Computed values

## CsNa$_2$Sc$_2$TiSe$_6$ [P$\bar{3}$m1, No. 164]
DFT (r2SCAN) results
volume: 24.4 Å³/atom

## Ag$_3$ScZrTe$_5$ [P$\bar{1}$, No. 2]
r2SCAN+rVV10 results
volume: 26.7 Å³/atom

## Ir$_2$B [P6$_3$/mmc, No. 194]
DFT (r2SCAN) results
volume: 11.8 Å³/atom

## ScInO$_3$ [C2/m, No. 12]
DFT (r2SCAN) results
volume: 12.6 Å³/atom